Simulation summary

According to r²SCAN+rVV10, XeF$_7$I (space group I4/m, no. 87) has a modulus of rigidity (G) of 9.8 GPa, a modulus of elasticity in tension of 24.9 GPa, a negative ratio of transverse to axial strain of 0.27, a ρ of 4.38 g/cm³, a bulk modulus (K) of 17.7 GPa and an A$_U$ of 1.0. In experiments on XeF7I (I4/m), the density is 4.05 g/cm³ (single crystal, X-ray density, X-ray diffraction).